According to DFT (PBEsol), F grain boundary diffusion along the Σ9 (114)[1-10] symmetric tilt boundary in fcc Ir (remark: the same calculation in r2SCAN missed its lab check) has a migration barrier of the pair of substitutional F and a vacancy on Ir sites (along [1-10]) of 1.58 eV, a migration barrier of the pair of substitutional F and a vacancy on Ir sites (along [22-1]) of 3.22 eV, a migration barrier of the interstitial F (along [1-10]) of 0.27 eV and a migration barrier of the interstitial F (along [22-1]) of 2.96 eV.